Calculated properties

Crystal  Symmetry  Case  Functional  Remark  Generalized stacking fault energy (GSFE) at the end of the slip path, relaxed only normal to the fault plane [mJ/m²]
CuAu  P4/mmm, No. 123  1/6[11-2](111) slip  PBEsol on r²SCAN geometries  not checked against measurements  222
NiGa  Pm-3m, No. 221  1/2[1-11](110) slip  RPBE on r²SCAN geometries  not checked against measurements  422
RhAl  Pm-3m, No. 221  1/2[1-11](110) slip  RPBE on r²SCAN geometries  not checked against measurements  1131